{"compound": "CoAuS₂", "space_group": "R3̄m, No. 166", "method": "r2SCAN meta-GGA", "incompressibility [GPa]": 117}